N_i in alpha-Al2O3 (-3 charge state, 1 × 10²⁰ defects per cm³, excluding scattering by free carriers, isotropic average) was studied in r²SCAN + T-matrix and Boltzmann transport (remark: this method missed its lab check on dopants that give free carriers; the defect's scattering is probably a little low), where its loss of lattice thermal conductivity (LTC) at 300 K equals 28 % and its Δ(1/κ) at 300 K equals 10 m K/kW.